First-principles data

According to GGA-PBEsol, ordered Ga0.6Al0.4P0.4Sb0.6 (I-4m2) (+4.5% [110]/[001] shear strain) (remark: doubtful: the gap is so narrow that the bands may be crossed or inverted) has a calculated band gap of 0.12 eV.

According to rVV10, FePdSb (P4/nmm) has a calculated band gap of 0.00 eV.

According to HSE06+D3, C4H5ClN2O4 (P21/c) (at 6 GPa) has a calculated band gap of 4.84 eV.

At the MGGAC level, Ag3TaSSe3 (R3m) ((11-20) biaxial strain, ε = +2%) shows a calculated band gap of 2.09 eV.

According to r²SCAN+rVV10, SnMg7S6Se2 (P3m1) has a calculated band gap of 1.26 eV.

At the HSE06+D3 level, AgTlBr2Cl2 (Cm) shows a calculated band gap of 2.04 eV.

At the GGA-PBEsol level, Sc4SbTe4 (C2/m) (-1% uniaxial strain along [001]) shows a calculated band gap of 0.00 eV.

According to SCAN+rVV10, C6H10Br2HgN2S4 (P-1) (at 3 GPa) has a calculated band gap of 3.01 eV.